We ran DFT-PBEsol on monoclinic In3Ir4Pb3 (space group No. 10) and found that its density of states within about 0.2 eV of the Fermi level is 0.410 states/eV per atom, its shear modulus (Hill average) is 35.88 GPa, its Young's modulus (Hill average) is 98.66 GPa, its Poisson's ratio (Hill average) is 0.375, its longitudinal speed of sound in a polycrystal is 3.564 km/s and its transverse speed of sound in a polycrystal is 1.595 km/s.
When Ni2BC (space group P-1) is calculated with DFT-PBEsol, the density of states within about 0.4 eV of the Fermi level is 0.442 states/eV per atom and the energy relative to the Amm2 order is 1.001 meV/atom.
We ran r2SCAN+D4 on AgAlSe2 (space group Ibam) (remark: doubtful: it includes the strain energy of another functional's geometry) and found that its energy of formation is -0.66 eV/atom.
When BaCuPb2 (space group Cmcm) (on the lattice of BaCuSn2) is calculated with DFT (LDA), the calculated band gap is 0.00 eV.